Simulation summary

According to RPBE//r²SCAN+rVV10, the etch step (*N)2(*NH)SiF + HF(g) + HF(g) → (*N)(*NH)SiF2 + *NH + HF(g) (HF breaking the Si-N back bond (to *N), with a second HF as the proton's relay) on β-Si3N4(0001) with surface group densities of 6.0 nm⁻² for OH and 6.0 nm⁻² for NH (1.50 nm² cell) (remark: r2SCAN+rVV10 missed its lab check on barriers; the surface is metastable, as it has a lower form) has an intrinsic activation barrier (referenced to the adsorbed reactants) of 1.37 eV.